{"compound": "Cu2Hf(11-20) surface", "space_group": "P6/mmm", "system": "10.6 Å thin film", "method": "PBEsol", "D(E) averaged from about 0.2 eV below to about 0.2 eV above E_F [states/eV per atom]": 0.784}
{"compound": "In4ScN5", "space_group": "I4/m", "method": "PBEsol", "conduction-band effective mass [m₀]": 0.13}
{"compound": "MoW2NbSe8", "space_group": "Cm", "method": "optB88-vdW", "D(E) averaged from about 0.4 eV below to about 0.4 eV above E_F [states/eV per atom]": 0.293}
{"compound": "Cs2UBr6", "space_group": "Fm-3m", "system": "(111) surface, 19.1 Å film", "method": "PBEsol", "total magnetic moment per atom [μB/atom]": 0.22}
{"compound": "Ga3In4Te6Se", "space_group": "P-1", "system": "neutral vacant Te site (Va_Te) (next to 2 Ga and 4 In), vs. pure elements, 28 atoms/cell", "method": "PET-OMAD-S (machine-learned potential)", "ΔE_f [eV]": 1.34}
{"compound": "stannite HgCu2GeS4", "space_group": "I-42m", "system": "S-site O (O_S), substituted fraction x = 1/16", "method": "HSE06", "remark": "doubtful: it includes the strain energy of another functional's geometry", "substitutional energy [eV]": -0.47}
{"compound": "In2Ag", "space_group": "Fm-3m", "system": "neutral O at an interstitial site (O_i), 24-atom supercell", "method": "LDA", "D(E) averaged from about 0.4 eV below to about 0.4 eV above E_F [states/eV per atom]": 0.355}
{"compound": "Pb4SO7", "space_group": "R3", "method": "r2SCAN", "density [g cm⁻³]": 9.631, "nearest-neighbor distance averaged over all atoms [angstrom]": 2.227, "unit-cell edge length a [angstrom]": 7.935, "c lattice constant [angstrom]": 9.228, "average nearest-neighbor distance around O (CN = 3) [angstrom]": 2.242, "average nearest-neighbor distance around S (CN = 3) [angstrom]": 2.530}
{"compound": "LaRuPd2Al4", "space_group": "R-3m", "system": "neutral Pd-on-Al antisite (13-fold site), 32-atom cell, from the pure elements", "method": "PET-OMat-S (machine-learned potential)", "ΔE_f [eV]": 1.24}
{"compound": "ZnPt5Rh4(110) surface", "space_group": "P4/mmm", "system": "7.7 Å thin film", "method": "HSE06", "remark": "doubtful: it includes the strain energy of another functional's geometry", "surface energy per unit area [J/m2]": 2.23}
{"compound": "PtSnS2Te2", "space_group": "P3m1", "method": "HSE06+D3(BJ)", "bulk modulus B_0 [GPa]": 46}
{"compound": "A15 V3Pd", "space_group": "Pm-3n", "system": "Cd substituting for Pd, 1 in 8", "method": "r²SCAN-L", "D(E) averaged from about 0.4 eV below to about 0.4 eV above E_F [states/eV per atom]": 1.318}
{"compound": "CuNi2Ti(110) surface", "space_group": "P4/mmm", "system": "4.3 Å thin film", "method": "HSE06", "remark": "doubtful: it includes the strain energy of another functional's geometry", "surface energy per unit area [J/m2]": 1.75}
{"compound": "uranium nitride chloride", "space_group": "P4/nmm", "method": "PBEsol", "largest local spin magnetic moment μ_spin [μB]": 1.949}
{"compound": "Hf4C3N", "space_group": "P4/mmm", "system": "(110) surface, 6.9 Å film", "method": "PBEsol", "theoretical band-gap energy [eV]": 0.00}
{"compound": "W2Co3Pt4", "space_group": "C2/m", "system": "(100) surface, 12.1 Å film", "method": "r2SCAN", "D(E) averaged from about 0.2 eV below to about 0.2 eV above E_F [states/eV per atom]": 0.629, "spin polarization around the Fermi energy [%]": -45.11, "largest local spin magnetic moment μ_spin [μB]": 2.078}
{"compound": "PdIr8(001) surface", "space_group": "I4/mmm", "system": "7.7 Å thin film", "method": "PBEsol", "D(E) averaged from about 0.2 eV below to about 0.2 eV above E_F [states/eV per atom]": 1.337}
{"compound": "Al6Ga2Co", "space_group": "P31m", "system": "neutral vacant Ga site (Va_Ga), 54-atom supercell", "method": "r2SCAN", "mean outward displacement of first-shell atoms from the defect site [angstrom]": -0.140, "maximum host-atom displacement [angstrom]": 0.204}
{"compound": "Sr3Mg4Au4", "space_group": "Immm", "system": "neutral Mg-on-Sr antisite (14-fold site), 33-atom cell, from the pure elements", "method": "r2SCAN", "ΔE_f [eV]": 1.49}
{"compound": "tin monocarbide(11-20) surface", "space_group": "R-3m", "system": "3.5 Å thin film", "method": "PBEsol", "D(E) averaged from about 0.2 eV below to about 0.2 eV above E_F [states/eV per atom]": 0.526}
{"compound": "GaMg2(10-10) surface", "space_group": "P-62m", "system": "6.7 Å thin film", "method": "LDA", "work function φ [eV]": 4.09}
{"compound": "PtY2", "space_group": "Pnma", "system": "Pt-site Ag (Ag_Pt), substituted fraction x = 1/8", "method": "PBEsol", "substitutional energy [eV]": 2.11}
{"compound": "Ni3Ba(11-20) surface", "space_group": "R-3m", "system": "10.2 Å thin film", "method": "v2-sregTM", "D(E) averaged from about 0.2 eV below to about 0.2 eV above E_F [states/eV per atom]": 1.226}
{"compound": "MoNb2ZrN4", "space_group": "P3m1", "method": "r2SCAN", "D(E) averaged from about 0.4 eV below to about 0.4 eV above E_F [states/eV per atom]": 0.348}